Computed values

* hydroxylated α-cristobalite SiO₂(101) with 4.9 single silanols per nm², reaction O-Ni(iPr-amd)* + H2 → O-NiH* + HiPr-amd (co-reactant's ligand exchange; following O-H* + Ni(iPr-amd)2 → O-Ni(iPr-amd)* + HiPr-amd; the grafted Ni is bonded to one O and one OH of the surface; iPr-amd = N,N'-diisopropylacetamidinato), periodic surface cell, 1.63 nm²: rev-vdW-DF2//r²SCAN+rVV10 (remark: r2SCAN+rVV10 missed its lab check on barriers; a spin crossing wasn't calculated; the reference surface isn't in its lowest form; the reference surface relaxed to a lower form; the saddle may be that of another motion; the surface has already gained unpaired spins) activation barrier (from the adsorbed state) 0.37 eV